Simulation summary

With DD-PBE0 on HSE06 geometries, we obtain for the vacancy-N pair (V_Al–N_O) in θ-aluminium oxide (charge 0, spin 1, on the Al site with 4 O at a mean 1.77 Å and the O site with 3 Al at a mean 1.83 Å, about Cs symmetry, nucleus: O with 4 Al at 1.84 to 1.99 Å, 2.55 Å from the atom with the most spin, mean of 2 alike) a Fermi contact hyperfine coupling a_iso of ¹⁷O of -4.45 MHz, an anisotropic part b of the ¹⁷O hyperfine interaction (A∥ = a_iso + 2b) of -1.87 MHz, a ¹⁷O CQ of -1.02 MHz and a spin-up minus spin-down electron count in the atom's Voronoi cell of 0.019 electrons.

Calculations on the Si-Si pair (Si_Hf–Si_Hf) in m-hafnium dioxide (charge -1, spin 1/2, about C1 symmetry, nucleus: O with 3 Hf at 2.09 to 2.15 Å, 2.75 Å from the atom with the most spin) with PBEsol on HSE06 geometries (remark: this charge is never the stable one) yield a Fermi contact hyperfine coupling a_iso of ¹⁷O of -53.6 MHz, an anisotropic part b of the ¹⁷O hyperfine interaction (A∥ = a_iso + 2b) of -6.72 MHz, a ¹⁷O CQ of 0.36 MHz and a spin-up minus spin-down electron count in the atom's Voronoi cell of 0.068 electrons.

With r2SCAN on HSE06 geometries, we obtain for Nb on Zr's site next to Si on Zr's site in monoclinic ZrO2 (P21/c) (charge 0, spin 1/2, about C1 symmetry, nucleus: O with 3 Zr at 2.13 to 2.21 Å and 1 Nb at 2.24 Å, 2.24 Å from the atom with the most spin) (remark: in a test radical the isotropic part was over 25% off the all-electron value) a Fermi contact hyperfine coupling a_iso of ¹⁷O of -0.47 MHz and an anisotropic part b of the ¹⁷O hyperfine interaction (A∥ = a_iso + 2b) of -2.12 MHz.

Calculations on W on Hf's site in HfZrO4 (Pc) (polar orthorhombic phase, Hf and Zr in alternate (001) planes, charge -1, spin 3/2, about C1 symmetry, nucleus: O with 1 Zr at 2.11 Å, 1 Hf at 2.12 Å and 1 W at 2.13 Å, 2.13 Å from the atom with the most spin) with DD-PBE0 on HSE06 geometries yield a Fermi contact hyperfine coupling a_iso of ¹⁷O of 1.49 MHz, an anisotropic part b of the ¹⁷O hyperfine interaction (A∥ = a_iso + 2b) of 1.46 MHz and a spin-up minus spin-down electron count in the atom's Voronoi cell of 0.088 electrons.

With DD-PBE0 on HSE06 geometries, we obtain for the N-Al pair (N_O–Al_Ge) in hexagonal germanium oxide (charge 0, spin 1, about C1 symmetry, nucleus: O with 1 Al at 1.71 Å and 1 Ge at 1.71 Å, 2.82 Å from the atom with the most spin) a Fermi contact hyperfine coupling a_iso of ¹⁷O of -3.46 MHz, an anisotropic part b of the ¹⁷O hyperfine interaction (A∥ = a_iso + 2b) of -1.90 MHz, a ¹⁷O CQ of -5.99 MHz and a spin-up minus spin-down electron count in the atom's Voronoi cell of 0.019 electrons.

With DD-PBE0 on HSE06 geometries, we obtain for Mo on Ga's site in β-Ga2O3 (C2/m) (charge +2, spin 1/2, on the Ga site with 6 O at a mean 2.00 Å, about Cs symmetry, nucleus: O with 1 Mo at 1.91 Å and 2 Ga at 1.93 Å, 1.91 Å from the atom with the most spin) a Fermi contact hyperfine coupling a_iso of ¹⁷O of 3.40 MHz, an anisotropic part b of the ¹⁷O hyperfine interaction (A∥ = a_iso + 2b) of 1.94 MHz, a ¹⁷O CQ of 3.82 MHz and a spin-up minus spin-down electron count in the atom's Voronoi cell of -0.012 electrons.

Calculations on the O-Hf pair (Oᵢ–Hf_Si) in alpha-quartz silicon dioxide (charge +2, spin 1, about C1 symmetry, nucleus: O with 1 Si at 1.62 Å and 1 Hf at 1.93 Å, 2.57 Å from the atom with the most spin) with hybrid DFT (HSE06) yield a Fermi contact hyperfine coupling a_iso of ¹⁷O of -4.93 MHz, an anisotropic part b of the ¹⁷O hyperfine interaction (A∥ = a_iso + 2b) of -2.75 MHz, a ¹⁷O CQ of -3.30 MHz, an EFG asymmetry parameter η of 0.09, a spin-up minus spin-down electron count in the atom's Voronoi cell of 0.029 electrons and a l = 0 projected spin population in the atom's PAW sphere of 0.001 electrons.